Simulation summary

Task: estimate the DFT-LDA result for antiperovskite Sr3SnO (Pm-3m) (+1.2% biaxial strain in the (001) plane).
Answer: lowest optical-branch frequency at the BZ center (negative for an imaginary mode) 81.50 cm^-1

Task: estimate the MACE-MPA-0 (machine-learned potential) result for AlPt2Sc3 (Immm, No. 71) (-1% biaxial strain parallel to (001)).
Answer: lowest optical-branch frequency at the BZ center (negative for an imaginary mode) 55.41 cm^-1